Y2S3 in P21/m | DFT-PBEsol | modulus of rigidity (Hill average): 29.27 GPa | VRH Young's modulus: 76.27 GPa | VRH Poisson's ratio: 0.303 | longitudinal sound velocity v_l (polycrystalline): 5.211 km s⁻¹ | transverse wave speed c_T in a polycrystalline solid: 2.772 km s⁻¹
Cr4IrRhSi2 in P-4m2 | PET-OMat-S (machine-learned potential) | modulus of rigidity (Hill average): 90.37 GPa | VRH Young's modulus: 237.1 GPa | C11: 330.1 GPa | C12: 151.8 GPa | C13: 148.3 GPa | C33: 335.3 GPa
tetragonal Ge4Ni2TaZr in P4mm | SevenNet-l3i5 (machine-learned potential) | modulus of rigidity (Hill average): 58.14 GPa | VRH Young's modulus: 153.9 GPa | C11: 208.0 GPa | C12: 118.7 GPa | C13: 110.2 GPa | C33: 214.3 GPa
GaIn2B2P4N in Imm2 | PET-MAD-S 1.6 (machine-learned potential) | modulus of rigidity (Hill average): 63.21 GPa | VRH Young's modulus: 157.5 GPa | VRH Poisson's ratio: 0.246 | longitudinal sound velocity v_l (polycrystalline): 6.312 km s⁻¹ | transverse wave speed c_T in a polycrystalline solid: 3.663 km s⁻¹ | Debye temperature derived from elastic moduli: 478.5 K